Simulation summary

compound, space group, system, method, result
Fe2GeO5, #63, -, hybrid DFT (HSE06), calculated band gap 2.52 eV
B19 WIr, -, "(001) face, film thickness 9.6 Å", DFT (r2SCAN), surface energy 2.69 J/m2
RbBeCl3, #36, "(010) face, film thickness 6.9 Å", HSE12s, electron affinity 1.21 eV
Sr5BiAs2, #69, "Ni_As, 1 out of 8", DFT (PBEsol), density of states within about 0.4 eV of the Fermi level 0.320 states/eV per atom; spin polarisation near the Fermi level 3.68 %; net spin moment of the cell 0.736 μB; largest spin moment on one atom 0.065 μB